Calculated properties

At the r2SCAN level, Ra2CaAmO6 (P21/c) shows a volume of 17 Å³/atom.
At the r2SCAN level, Ca2AgGeSi2 (Fmmm) shows a volume of 22 Å³/atom.
At the r2SCAN level, Mg3Zn8In (P3m1) shows a volume of 16 Å³/atom.
At the r2SCAN level, LaZrNbN3 (P21/m) shows a volume of 13 Å³/atom.